r²SCAN predicts that a-Si₀.₅₃Li₀.₃₅Ti₀.₁₂Ox (remark: a learned potential made the glass) has a static relative permittivity of 7.62.

r2SCAN with HSE06's shift gives a-Si-Al-O-N (cation ratio Si:Al = 67:33, N/(N+O) = 0.56) (remark: a learned potential made the glass) a computed band gap energy by the Tauc method of 5.05 eV and a refractive index at 633 nm of 1.845.

r2SCAN+rVV10 gives amorphous C63H37 at 1.872 g/cm³ (remark: a learned potential made the glass) a Young's modulus E of 139 GPa, an average number of nearest neighbors per atom of 3.30, a mean bond length of 1.451 angstrom, an energy of formation of 0.179 eV/atom and a pressure of 5.1 GPa.

r2SCAN with HSE06's shift gives a-La-Hf-Al-Si-O-N (cation ratio La:Hf:Al:Si = 64:16:12:8, N/(N+O) = 0.45) (remark: a learned potential made the glass) a computed band gap energy by the Tauc method of 3.12 eV and a refractive index at 633 nm of 2.288.

r2SCAN with HSE06's shift gives a-Hf₀.₆₁Y₀.₂₇La₀.₁₂Ox (remark: a learned potential made the glass) a computed band gap energy by the Tauc method of 5.59 eV and a refractive index at 633 nm of 2.037.

r2SCAN+rVV10 predicts that a-Ge–As–Se (22 at.% Ge, 27 at.% As and 51 at.% Se) (remark: a learned potential made the glass) has a mass per unit volume of 4.378 g/cm^3, a Young's modulus E of 19.9 GPa, an average number of nearest neighbors per atom of 2.71, a mean bond length of 2.421 angstrom and an energy of formation of -0.0998 eV/atom.

r²SCAN predicts that a-Ta₀.₅₃Sc₀.₄₇Ox (remark: a learned potential made the glass) has a static relative permittivity of 20.9.

r2SCAN+rVV10 gives amorphous Al80B20 oxynitride with 24% N (remark: a learned potential made the glass) a mass per unit volume of 2.854 g/cm^3, a Young's modulus E of 144 GPa, an avg. CN of cations of 4.09, a mean bond length of 1.765 angstrom and an energy of formation of -2.60 eV/atom.

r2SCAN+rVV10 gives a-Si₀.₈₇₇N₀.₁₂₃:H (27 at.% H, mass density 2.388 g cm⁻³) (remark: a learned potential made the glass) a Young's modulus E of 107 GPa, an average number of nearest neighbors per atom of 3.90, a mean bond length of 2.207 angstrom, an energy of formation of 0.0721 eV/atom and a pressure of 6.0 GPa.

r2SCAN+rVV10 predicts that amorphous silicon-nitrogen (45 at.% Si and 55 at.% N, mass density 3.016 g cm⁻³) (remark: a learned potential made the glass) has a Young's modulus E of 260 GPa, an average number of nearest neighbors per atom of 3.48, a mean bond length of 1.777 angstrom, an energy of formation of -0.994 eV/atom and a pressure of -2.9 GPa.

r2SCAN+rVV10 gives a-Si-Ba-O-N (cation ratio Si:Ba = 81:19, N/(N+O) = 0.77) (remark: a learned potential made the glass) a mass per unit volume of 3.610 g/cm^3, a Young's modulus E of 131 GPa, an avg. CN of cations of 4.71, a mean bond length of 2.105 angstrom and an energy of formation of -1.56 eV/atom.

r²SCAN gives amorphous Hf86Ti9Si5 oxide (remark: a learned potential made the glass) a static relative permittivity of 18.7.